First-principles data

- PHF4 (space group No. 14): r2SCAN+rVV10 m_e* 2.90 m0
- PrBr2Cl (space group No. 11): r2SCAN+rVV10 m_e* 1.30 m0